At the HISS level, the (10-11) surface plane of Ga4Mn3 in R-3m (thickness t = 7.1 Å) (remark: doubtful: it includes the strain energy of another functional's geometry) shows a surface energy γ of 0.53 J/m².